otherwise H-covered Si(001)-2×1 with rebonded SB steps, reaction Ge2H6(g) → GeH3* + GeH3* (dissociative adsorption) at two neighbouring rebonded atoms at a step's foot (bare Si and bare Si), 4.73 nm² cell by transition-state theory on r²SCAN+rVV10 (remark: this method missed its lab check on barriers) -> log₁₀ of the first-order rate constant for reaction from the adsorbed state, in s⁻¹, at 800 °C 10.5, log₁₀ of the first-order rate constant for reaction from the adsorbed state, in s⁻¹, at 1000 °C 10.8